First-principles data

At the HSE06+D3 level, MnO₃Cl in Cmc2₁ (under 2 GPa pressure) shows a longest Cl–X distance (X = first-shell neighbor) of 2.068 Å and a relative volume change of -15.52 %.
According to HSE06+D3, C16H4Cl4N4 in P-1 (at 1.5 GPa) has a longest Cl–X distance (X = first-shell neighbor) of 1.700 Å and a relative volume change of -10.05 %.
According to HSE06+D3, Cl in Cmce ([100] axis strained uniaxially by +2.25%) has a longest Cl–X distance (X = first-shell neighbor) of 1.971 Å and a ⟨ε⊥⟩ of -0.571 %.
At the rVV10 level, C₆H₂₀Cl₂N₂O₁₀ in C2/c (under 3 GPa pressure) shows a longest Cl–X distance (X = first-shell neighbor) of 1.483 Å and a relative volume change of -9.696 %.
According to HSE06+D3, C₂Cl₄N₃P in Cmcm ([001] axis strained uniaxially by -2%) has a longest Cl–X distance (X = first-shell neighbor) of 1.962 Å and a ⟨ε⊥⟩ of 0.162 %.
At the r²SCAN+D3(BJ) level, C₁₂H₁₂Br₂Cl₂AuN₂ in P-1 ([100] axis strained uniaxially by -1.2%) shows a longest Cl–X distance (X = first-shell neighbor) of 1.720 Å.
At the r²SCAN+D3(BJ) level, C₂H₃AuClN in P2₁/m (under 1.5 GPa pressure) shows a longest Cl–X distance (X = first-shell neighbor) of 2.283 Å and a relative volume change of -8.917 %.
At the HSE06+D3 level, C6Cl4O2 in P21/c (+1.5% biaxial strain in the (001) plane) shows a longest Cl–X distance (X = first-shell neighbor) of 1.685 Å and an out-of-plane strain ε⊥ for the (001) orientation of -1.355 %.
According to HSE, Cs2GeClBr3 in Immm (-1% biaxial strain in the (001) plane) has a longest Cl–X distance (X = first-shell neighbor) of 2.641 Å and an out-of-plane strain ε⊥ for the (001) orientation of 0.521 %.
At the GGA-PBEsol level, LaCN₂Cl in P2₁/m (-3.6% biaxial strain parallel to (001)) shows a longest Cl–X distance (X = first-shell neighbor) of 3.525 Å and an out-of-plane strain ε⊥ for the (001) orientation of 3.471 %.
At the HSE06+D3 level, AuCl₃ in P2₁/c ([100] axis strained uniaxially by -1%) shows a longest Cl–X distance (X = first-shell neighbor) of 2.345 Å and a ⟨ε⊥⟩ of 0.158 %.
According to r²SCAN+D3(BJ), C16H11ClO in P1 has a longest Cl–X distance (X = first-shell neighbor) of 1.735 Å.
At the r²SCAN+D3(BJ) level, C₂₀H₈Cl₄N₂ in P2₁/c shows a longest Cl–X distance (X = first-shell neighbor) of 1.722 Å.
According to r²SCAN+D3(BJ), C6H8Cl6Cu2N4 in P-1 (-0.8% biaxial strain in the (001) plane) (remark: not the ground state) has a longest Cl–X distance (X = first-shell neighbor) of 2.667 Å and an out-of-plane strain ε⊥ for the (001) orientation of 0.599 %.
At the rVV10 level, C₁₄H₃₀Cl₂N₄O₈ in P1 (under 2 GPa pressure) shows a longest Cl–X distance (X = first-shell neighbor) of 1.496 Å and a relative volume change of -7.848 %.
According to HSE06+D3, YAlCl6 in C2 (+1% biaxial strain in the (001) plane) has a longest Cl–X distance (X = first-shell neighbor) of 2.649 Å and an out-of-plane strain ε⊥ for the (001) orientation of -0.394 %.